Calculated properties

| compound | case | method | remark | ¹⁷O QCC (C_Q) [MHz] |
|---|---|---|---|---|
| InGaZnO<sub>4</sub> in the amorphous state | O atom (bonded to 2 In and 2 Zn; 2.61 Å from the defect) at an O vacancy holding two H (charge +2; as one H on metal and a hydroxyl; the missing O was bonded to 1 In and 2 Ga; nearest metals Ga at 1.9 Å, Ga at 2.1 Å, In at 2.3 Å, Zn at 2.9 Å and Zn at 3.1 Å) | HSE06 on r2SCAN geometries | such values missed their lab check; a learned potential made the glass; includes a lasting rearrangement of the glass | -2.94 |